Calculated properties

We ran SCAN+rVV10 on Ba2PdPtH8 (space group C2/m) and found that its average electron effective mass is 0.35 mₑ. When Pb2Hg2ZnS5 (space group I-4m2) is calculated with DFT (r2SCAN), the average electron effective mass is 1.42 mₑ. We ran DFT (PBEsol) on Lu3InC6N12 (space group R3) (remark: doubtful: two programs disagree under PBEsol) and found that its average electron effective mass is 2.10 mₑ. We ran r2SCAN+rVV10 on YPb2NbO6 (space group C2/m) and found that its average electron effective mass is 0.34 mₑ. When CsZnSb (space group R3m) is calculated with DFT (r2SCAN), the average electron effective mass is 0.38 mₑ. When RbLiGeF6 (space group P312) is calculated with hybrid DFT (HSE06), the average electron effective mass is 0.63 mₑ. We ran DFT (r2SCAN) on Sr2Al2Si2PN5 (space group P1) and found that its average electron effective mass is 0.91 mₑ. We ran MS-PBEl on ScGa4N5 (space group I-4m2) and found that its average electron effective mass is 0.19 mₑ. We ran DFT (r2SCAN) on CsKHgO2 (space group I4mm) and found that its average electron effective mass is 0.87 mₑ. We ran r2SCAN+rVV10 on ordered Cd0.25Zn0.75Se0.25Te0.75 (space group Pmm2) and found that its average electron effective mass is 0.11 mₑ. When Mg2ZnS2Se (space group Cmc21) is calculated with DFT (PBEsol), the average electron effective mass is 0.20 mₑ. When ordered NaIn0.5Ga0.5S2 (space group I-42m) is calculated with DFT (LDA), the average electron effective mass is 0.22 mₑ. When SrCO3 (space group Imm2) is calculated with AM05, the average electron effective mass is 0.61 mₑ. We ran DFT (PBEsol) on ScSi2TaO8 (space group I-4m2) and found that its average electron effective mass is 1.66 mₑ. When LiYSeTe (space group P3m1) is calculated with DFT (PBEsol), the average electron effective mass is 0.80 mₑ. When K2Li2PbO4 (space group C2/m) is calculated with DFT (PBEsol), the average electron effective mass is 0.44 mₑ.